Calculated properties

PBE0-D3(BJ)//ωB97X-D3(BJ) run on the gas-phase silylation Ti(CH3)Cl3 + SiH4 → Ti(SiH3)(CH3)Cl2 + HCl (remark: not checked against measurements) finished: H(products) − H(reactants) at 298 K = 177.1 kJ/mol